We ran DFT-HSE06 on Ni2V4O9 [Cc] and found that its largest atom-resolved magnetic moment is 1.67 μ_B, its μ0M is 0.16 T and its E(lowest non-FM order) − E(FM) is -20 meV per magnetic atom.

We ran r2SCAN+rVV10 on Co2K6O5 [P4_2/mnm] and found that its largest atom-resolved magnetic moment is 2.23 μ_B, its μ0M is 0.00 T and its E(lowest non-FM order) − E(FM) is -97 meV per magnetic atom.

When Ba2MnO4 [I4/mmm] is calculated with DFT-r2SCAN, the largest atom-resolved magnetic moment is 2.47 μ_B, the μ0M is 0.00 T and the E(lowest non-FM order) − E(FM) is -46 meV per magnetic atom.

When CaCrF6 [R-3] is calculated with r2SCAN+U (remark: the magnetic order is undecided), the largest atom-resolved magnetic moment is 1.63 μ_B, the μ0M is 0.20 T and the E(lowest non-FM order) − E(FM) is 0.0 meV per magnetic atom.

We ran DFT-r2SCAN on CrFeO3 [R-3] and found that its largest atom-resolved magnetic moment is 3.77 μ_B, its μ0M is 0.47 T and its E(lowest non-FM order) − E(FM) is -209 meV per magnetic atom.

We ran DFT-r2SCAN on NdVGe3 [P63/mmc] (remark: 4f moments left out) and found that its largest atom-resolved magnetic moment is 1.53 μ_B, its μ0M is 0.00 T, its unsigned degree of spin polarisation at EF is 0.00 % and its E(lowest non-FM order) − E(FM) is -136 meV per magnetic atom.

We ran r2SCAN+U+rVV10 on CuGd3O6 [P-1] and found that its largest atom-resolved magnetic moment is 6.85 μ_B and its μ0M is 0.00 T.

We ran DFT-r2SCAN on Co2Hf2Ni5 [C2/m] (remark: the magnetic order is undecided) and found that its largest atom-resolved magnetic moment is 1.62 μ_B, its μ0M is 0.00 T, its unsigned degree of spin polarisation at EF is 0.00 % and its E(lowest non-FM order) − E(FM) is -2 meV per magnetic atom.